First-principles data

formula; space group; case; functional; remark; result
H-atom loss on electron ionization of gaseous IrHCl (products: IrCl⁺ + H + 2 e⁻); -; -; r2SCAN-D4//ωB97X-D3(BJ); not checked against measurements; thermochemical threshold Eth(0 K) 11.94 eV
TiN; Fm-3m; Al on Ti's site, rich limits set by the pure elements or spontaneous vacancies, ignoring other compounds; r2SCAN meta-GGA; not checked against measurements; "defect formation energy of dissolved Al, Ti-rich chemical potentials, bulk Al reference 0.75 eV; defect formation energy of dissolved Al, N-rich chemical potentials, bulk Al reference -1.46 eV"
Si(100)-(2×1) with two F atoms per dimer, one at each end; -; "surface F atom (bonded to Al of the adsorbate; 1.2 Å below the adsorbate-free surface's top heavy atom) beside reacted AlMe2(OiPr) (turned into C5H13AlFO (with F from the slab, on Si)), areal coverage of 0.85 per square nanometer"; r2SCAN+rVV10; other products may be lower; r(F_surf–Al_ads) 1.74 angstrom
CH₃N(CH₃)CH₂CHN(CH₃)CH₃* dissociation to CH₃N(CH₃)CH₂CHN(CH₂)CH₃* + H* on the CoAl(110) surface exposing both Al and Co; -; -; rev-vdW-DF2; -; "C–H distance in the transition state, breaking bond 1.49 angstrom; magnitude of the imaginary vibrational wavenumber at the saddle point, slab kept rigid 789 1/cm; net charge on the adsorbate at the saddle point (Bader partitioning) -0.87 e; zero-point vibrational energy correction to the forward reaction barrier -0.13 eV"
transition state for the protolysis reaction Zn(C₂H₅)₂ + (CH₃)₂NNH₂ → Zn(CH₃N(CH₃)NH)(C₂H₅) + C₂H₆ in the gas phase; -; along the singlet reaction coordinate; ωB97X-D3(BJ); -; "distance between the Zn and C atoms of the bond being broken 2.24 angstrom; Zn-C Mayer bond order (breaking bond) 0.47; distance between the H and N atoms of the bond being broken 1.31 angstrom; H-N Mayer bond order (breaking bond) 0.38; Zn···N separation in the nascent bond 2.03 angstrom; MBO(Zn···N) for the bond being formed 0.53"
the reaction Rh(acac)(cod)* → Rh(acac)* + cod* on Rh(111); -; acac: acetylacetonate, cod: 1,5-cyclooctadiene; harmonic transition-state theory on rev-vdW-DF2; "this method missed its lab check on barriers; the path may rise further; only an estimate, as no saddle converged"; "log10(kf/s⁻¹) at 200 °C -2.1; log10(kf/s⁻¹) at 300 °C 0.7; log10(kf/s⁻¹) at 400 °C 2.7; log10 of the backward rate constant in site⁻¹ s⁻¹ at 300 °C and unit coverages 5.4; log10 of the reactive uptake coefficient per gas-surface collision at T = 300 °C 0.0"
the reaction AlH(CH3O)* → Al(CH3O)* + H* on Al-terminated Al3Ta(110); -; -; rev-vdW-DF2; this method puts whole depositions too far uphill; surface reaction energy ΔE, each adsorbate in its own cell 0.82 eV
InN; -; F incorporated on the N sublattice (FN), charge state +2, free-carrier scattering neglected, defect concentration 1 × 10²⁰ cm⁻³, directionally averaged; HSE06 (partly with r2SCAN force constants) + T-matrix and Boltzmann transport; "the same calculation in r2SCAN missed its lab check on dopants that give free carriers; the defect's scattering is probably a little low"; "suppression of the phonon thermal conductivity at 300 K 57 %; 300 K thermal resistivity rise due to defects 9.9 m K/kW"
amorphous Ga2O3; -; O atom (neighbours Ga at 1.83 Å (which has 4 O), Ga at 1.87 Å (4 O), Ga at 1.92 Å (5 O)), defect-free, quenched sample 2; LAK ΔSCF on r2SCAN geometries; "not checked against measurements; a learned potential made the glass"; EB(O 1s) − ⟨EB(O 1s, defect-free film)⟩ -0.07 eV
amorphous In-Ga-Zn oxide (In:Ga:Zn = 1:3:6); -; "O atom (neighbours Ga at 1.82 Å (which has 4 O), Ga at 1.88 Å (3 O), Zn at 1.94 Å (4 O); 2.79 Å from the defect) at an O vacancy holding one H (charge +1; as H on metal; the missing O was bonded to 2 Ga and 2 Zn; nearest metals Ga at 1.8 Å, Ga at 2.3 Å, Zn at 2.3 Å, Zn at 2.5 Å and Zn at 3.2 Å)"; HSE06 ΔSCF on r2SCAN geometries; "not checked against measurements; a learned potential made the glass; without the cell's charged background, about 0.2 eV higher per unit of positive charge"; EB(O 1s) − ⟨EB(O 1s, defect-free film)⟩ 0.48 eV
amorphous InGaZnO4; -; "Ga atom (bonded to 4 O; 2.41 Å from the defect) at interstitial H (charge -1; as a hydroxyl; nearest metals Ga at 2.3 Å, In at 2.4 Å, Ga at 2.4 Å, Ga at 2.6 Å and In at 3.0 Å)"; r2SCAN meta-GGA; "not checked against measurements; a learned potential made the glass; metals trap two of the electrons, and in HSE06 such forms are almost never as stable as charge +1; includes a lasting rearrangement of the glass; without the cell's charged background, about 0.2 eV higher per unit of positive charge; with the core hole its sign may differ"; "initial-state ΔBE(Ga 1s) vs. the Ga mean in the defect-free film 0.36 eV; initial-state Ga 1s core-level binding energy shift relative to the same atom in the defect-free structure 0.29 eV"
*TiI₄ → *TiI₃ + *I on C54-TiSi₂(111) (Si-terminated); -; -; RPBE//rev-vdW-DF2; this method puts whole depositions too far uphill; surface reaction energy ΔE, each adsorbate in its own cell -0.59 eV
interstitial O in a stack of orthorhombic Hf0.5Zr0.5O2 between TiN(111) electrodes with 5.6 more O per nm²; -; 1.5 Å from the electrode's outer plane at interface 2, 6.3×10¹³ per cm²; LAK; "one site in one model; the defect moves or rebonds away from this site; not checked against measurements"; formation energy at the metal gate Fermi level, chemical potential from O₂ molecules -3.73 eV
HI* + * → H* + I* on Si-terminated Mo₃Si(110), with * a surface site; -; -; harmonic transition-state theory on r2SCAN+rVV10//rev-vdW-DF2; the same calculation in rev-vdW-DF2 missed its lab check on barriers; "log10(kf/s⁻¹) at 200 °C 11.9; log10(kf/s⁻¹) at 300 °C 12.1; log10(kf/s⁻¹) at 400 °C 12.2; log10 of the backward rate constant in site⁻¹ s⁻¹ at 300 °C and unit coverages 3.7; log10 of the reactive uptake coefficient per gas-surface collision at T = 300 °C 0.0"
a-WO₃ with 4.1 OH/nm² (W native oxide model); -; "reaction O-H* + Hf(NMe2)4 → O-Hf(NMe2)3* + HNMe2 (Hf(NMe2)4 = tetrakis(dimethylamido)hafnium) at a full inhibitor layer of acetic acid (bound by AcOH + OH* → C2H3O2* + H2O; 3.4 per nm²), less one molecule per cell,, simulation cell cross-section 1.46 nm²"; HSE06-D3(BJ)//r2SCAN+rVV10; "not checked against measurements; its electronic state is in doubt; may be too low, as electrons probably enter the slab's coarsely sampled conduction band; one patch of a glass that a learned potential made"; "reaction energy to the adsorbed products, relative to the separated reactants -1.48 eV; overall reaction energy, separated reactants to separated products -1.30 eV"
two-atom system of uncharged Br and Zr in free space; -; collision: head-on, energy: CM frame, electronic state: lowest found; scalar-relativistic r2SCAN; not checked against measurements; "r_min at 300 eV 0.878 angstrom; r_min at 1000 eV 0.627 angstrom; r_min at 3000 eV 0.4493 angstrom"
magnesium- and tin-codoped wurtzite GaN, with 25% and 25% of cation sites occupied, respectively; -; fully relaxed, single Ga₂₄Mg₁₂Sn₁₂N₄₈ SQS, single domain; DFT-LDA; "not checked against measurements; the gap is narrow, which makes responses unsure"; "stiffness coefficient C11 276 GPa; stiffness coefficient C12 117 GPa; stiffness coefficient C13 94 GPa; stiffness coefficient C33 285 GPa; stiffness coefficient C44 72 GPa"
gas-phase dissociative electron attachment e⁻ + SnMe2(OMe)2 → SnMe2(OMe)⁻ + OCH3; -; -; r2SCAN-D4//ωB97X-D3(BJ); not checked against measurements; thermochemical threshold Eth(0 K) 1.34 eV
amorphous Ga-Zn oxide (Ga:Zn = 1:5); -; O atom (bonded to 1 Ga and 2 Zn at 1.82 to 1.97 Å) (the lower in coupling of 2 such), defect-free, quenched sample 1; HSE06 on r2SCAN geometries; "such values missed their lab check; a learned potential made the glass"; oxygen-17 quadrupolar coupling C_Q 5.38 MHz
first transition state in the aqueous cleavage of the Si-N bond of Si(OH)3-NH2 (a cluster model of silicon nitride) by H3PO4 with H3O⁺; -; "3 further explicit waters, etchant at 1 mol/L, its parts already together, associative path; at this point: Si-O forms"; B3LYP-D4/C-PCM; -; "Si-N bond distance (bond to the leaving group) 1.867 angstrom; magnitude of the imaginary vibrational frequency 147 1/cm; interatomic distance r(Si-O) for the developing bond 2.351 angstrom; angle between the forming bond and the leaving-group bond 174 deg"
Sr interstitial in carbon-doped oxide (SiCOH) with CH3:Si = 2:3; -; charge state 0, averaged over the lowest-energy site in each cell; HSE06 on r2SCAN geometries; "not checked against measurements; the glass is a bond-switching model"; solution energy (atomic Sr reference) -1.31 eV
bare Cu(111); -; "N atom (in FN; bonded to F, and to 3 Cu of the surface) of reacted NF3 (split into FN (on Cu) and 2 × F (on Cu)), coverage 1.14 per nm²"; RPBE ΔSCF on r2SCAN+rVV10 geometries; "its lab check passed, but had no case like this; other products may be lower"; N 1s core-level binding energy (CLBE, Fermi-level reference, aligned to one measured peak) 397.99 eV
N dangling bond (backed by two Si) near the interface of Si₃N₄ on the polar faces of Al₀.₂₅Ga₀.₇₅N; -; 3.3 Å into the amorphous Si3N4 from interface 1, the metal face, (0001), of Al0.25Ga0.75N against Si3N4, total charge 0, reaction: N• + H2 → N-H + H; LC-ωPBE; "one path at one site in one model; not checked against measurements"; "energy of the reaction-path starting point relative to the neutral dangling bond and H₂ at infinite separation 0.49 eV; apparent reaction barrier measured from the isolated neutral dangling bond and gaseous H₂ 0.82 eV; ΔEFS vs. DB⁰ + H₂(g) -0.21 eV; reaction energy from isolated reactants to isolated products -0.40 eV"
amorphous SiO₂ with 4.1×10¹⁴ OH/cm²; -; "reaction [C2H3O2]* + HfCp(OMe)3 → OMe* + [C2H3O2]Hf(C5H5)(OMe)2 (HfCp(OMe)3 = (cyclopentadienyl)trimethoxohafnium) at a full inhibitor layer of acetic acid (bound by AcOH + OH* → C2H3O2* + H2O; 3.4 per nm²), less one molecule per cell,, 1.45 nm² periodic slab, gas held at 10 Pa"; transition-state theory on ωB97M-V//r2SCAN+rVV10; "not checked against measurements; one patch of a glass that a learned potential made; the slab has a lower form; with estimated vibrations"; lg(k/s⁻¹) for the reaction starting from the adsorbed state, 250 °C 2.0
Rh atom adsorbed on Rh–Si-terminated B20-RhSi(100); -; ideal surface with the energetically preferred termination; r2SCAN meta-GGA; "not checked against measurements; a lower path may exist"; "Vineyard attempt frequency (along the faster of two perpendicular surface axes) 120 THz; magnitude of the saddle's imaginary frequency (along the faster of two perpendicular surface axes) 3.3 THz"
gas-phase dissociative electron attachment e⁻ + WCl5(PMe3) → WCl5⁻ + PMe3; -; -; ωB97M-V//ωB97X-D3(BJ); "not checked against measurements; far from the other functionals"; thermochemical threshold Eth(0 K) -2.04 eV
unsupported ultrathin film of alpha-phase Al₂O₃ (corundum, R-3c) consisting of 8 cation layers parallel to (0001); -; reference cell for hkl: 4.8 × 4.8 × 13.0 Å, adsorbate loading per face: 2 HF per 20 Å²; one-shot HSE06 on r2SCAN+rVV10 orbitals and geometries; "not checked against measurements; the lowest empty level may be a vacuum state; sensitive to the arrangement of H; the k-mesh can miss a band edge"; "electron affinity of the surface with the higher vacuum level 2.10 eV; χ (surface with lower E_vac) 0.61 eV; computed band gap (counting any surface states) 6.1 eV"
Σ5 (310)[001] symmetric tilt coincidence-site-lattice boundary in CsCl-type NiAl with Mn occupying the Al site; -; one segregated atom for every 0.78 nm² of boundary; r2SCAN meta-GGA; "not checked against measurements; the host has moments that may be an artifact"; "Rice-Wang change in cleavage work per impurity atom (negative when embrittling), impurity left in place on cleavage 0.02 eV; W_sep(segregated) − W_sep(clean), as-cleaved solute position 0.00 J m-2; ΔE_seg,surf vs substitutional site in bulk NiAl, as-cleaved solute position, negative if bound -0.12 eV"
loss of one H atom from adsorbed CH₃CH₂CH₂CH₂ to the Ru(10-11) surface, leaving CH₃CH₂CHCH₂* and H*; -; -; r2SCAN+rVV10//rev-vdW-DF2; the same calculation in rev-vdW-DF2 missed its lab check; transition-state energy relative to the adsorbed reactant 0.19 eV
amorphous In-Ga-Zn oxide (In:Ga:Zn = 1:1:4); -; "Ga atom (neighbours O at 1.85, 1.86 and 1.88 Å; nearest metal Zn at 2.87 Å; 1.78 Å from the defect) with the most spin in its sphere at an O vacancy (charge +1; the missing O was bonded to 1 In, 1 Ga and 2 Zn; nearest metals Ga at 1.8 Å, Zn at 2.0 Å, In at 2.5 Å, Zn at 2.6 Å and Ga at 3.2 Å)"; LAK on r2SCAN geometries; "not checked against measurements; a learned potential made the glass; the isotropic part lacks core polarization; this form is never the stable one in HSE06"; "isotropic average Tr(A)/3 of the ⁶⁹Ga hyperfine tensor 1539 MHz; smallest-magnitude ⁶⁹Ga A-tensor principal value 1470 MHz; ⁶⁹Ga HFC tensor principal value of intermediate magnitude 1472 MHz; gallium-69 principal hyperfine parameter A of largest magnitude 1673 MHz"
reaction Si2H6* → SiH3SiH2* + H* on Si-terminated CoSi2(111) precovered with 5.4 SiCl per nm²; -; cell cross-section 1.12 nm^2; r2SCAN+rVV10//rev-vdW-DF2; not checked against measurements; surface reaction energy ΔE, each adsorbate in its own cell -1.00 eV
GaAs; F-43m; under a constant hydrostatic pressure of 4 GPa, in tension along [100], other stresses relaxed, stress and strain counted from the hydrostatic state; r2SCAN meta-GGA; -; "transverse strain ε_[010] under an applied tensile strain of 1% -0.3 %; transverse strain ε_[010] under an applied tensile strain of 2.5% -0.8 %; transverse strain ε_[010] under an applied tensile strain of 5% -1.5 %; transverse strain ε_[010] under an applied tensile strain of 7.5% -2.2 %; transverse strain ε_[010] under an applied tensile strain of 10% -2.8 %; transverse strain ε_[010] under an applied tensile strain of 12.5% -3.3 %"